compound  symmetry  method  result
La3Au9In2 intermetallic  Immm  r2SCAN  Im ε_inter at ħω = 0.5 eV 90; Im ε_inter at ħω = 0.75 eV 62; Im ε_inter at ħω = 1 eV 47; Im ε_inter at ħω = 1.25 eV 35; Im ε_inter at ħω = 1.5 eV 24; Im ε_inter at ħω = 2 eV 15
ScAsTe  P4/nmm  r2SCAN  Im ε_inter at ħω = 3 eV 14; Im ε_inter at ħω = 5 eV 8.3
Ti3Fe2Cu intermetallic  P4/mmm  r2SCAN  Im ε_inter at ħω = 0.5 eV 34; Im ε_inter at ħω = 0.75 eV 33; Im ε_inter at ħω = 1 eV 25; Im ε_inter at ħω = 1.25 eV 20; Im ε_inter at ħω = 1.5 eV 21; Im ε_inter at ħω = 2 eV 19
Ca3Au4Zn4 intermetallic  Immm  r2SCAN  Im ε_inter at ħω = 0.5 eV 128; Im ε_inter at ħω = 0.75 eV 61; Im ε_inter at ħω = 1 eV 27; Im ε_inter at ħω = 1.25 eV 17; Im ε_inter at ħω = 1.5 eV 18; Im ε_inter at ħω = 2 eV 9.1
Mg2Rh3Te  P-3m1  r2SCAN  Im ε_inter at ħω = 0.5 eV 41; Im ε_inter at ħω = 0.75 eV 36; Im ε_inter at ħω = 1 eV 30; Im ε_inter at ħω = 1.25 eV 28; Im ε_inter at ħω = 1.5 eV 25; Im ε_inter at ħω = 2 eV 19
TaVWMo3 intermetallic  P2_1/m  r2SCAN  Im ε_inter at ħω = 3 eV 20; Im ε_inter at ħω = 5 eV 19
Cu3Au4Al2  C2/m  r2SCAN  Im ε_inter at ħω = 0.5 eV 55; Im ε_inter at ħω = 0.75 eV 21; Im ε_inter at ħω = 1 eV 11; Im ε_inter at ħω = 1.25 eV 6.2; Im ε_inter at ħω = 1.5 eV 4.6; Im ε_inter at ħω = 2 eV 7.8
BaY2Rh9 intermetallic  R-3m  r2SCAN  Im ε_inter at ħω = 3 eV 14; Im ε_inter at ħω = 5 eV 6.5
platinum zinc antimonide Pt9ZnSb2  P4/mmm  r2SCAN  Im ε_inter at ħω = 3 eV 24; Im ε_inter at ħω = 5 eV 7.7
Ir2FeGa intermetallic  P4/mmm  r2SCAN  Im ε_inter at ħω = 0.5 eV 12; Im ε_inter at ħω = 0.75 eV 19; Im ε_inter at ħω = 1 eV 19; Im ε_inter at ħω = 1.25 eV 18; Im ε_inter at ħω = 1.5 eV 19; Im ε_inter at ħω = 2 eV 21
Pd3Ag4Bi intermetallic  I4/mmm  r2SCAN  Im ε_inter at ħω = 3 eV 9.6; Im ε_inter at ħω = 5 eV 4.1
strontium indium oxide Sr4InO5  I4  r2SCAN  Im ε_inter at ħω = 3 eV 1.4; Im ε_inter at ħω = 5 eV 1.3
CaPt6Ga4 intermetallic  P-6m2  r2SCAN  Im ε_inter at ħω = 3 eV 13; Im ε_inter at ħω = 5 eV 6.8
yttrium rhodium silver carbide Y2RhAgC  P4/mmm  r2SCAN  Im ε_inter at ħω = 3 eV 8.2; Im ε_inter at ħω = 5 eV 6.0
scandium ruthenium indium silicide Sc3RuIn3Si2  P-62m  r2SCAN  Im ε_inter at ħω = 0.5 eV 12; Im ε_inter at ħω = 0.75 eV 20; Im ε_inter at ħω = 1 eV 30; Im ε_inter at ħω = 1.25 eV 19; Im ε_inter at ħω = 1.5 eV 20; Im ε_inter at ħω = 2 eV 17
strontium calcium yttrium telluride SrCaY2Te4  P2/m  r2SCAN+rVV10  Im ε_inter at ħω = 3 eV 2.8; Im ε_inter at ħω = 5 eV 8.6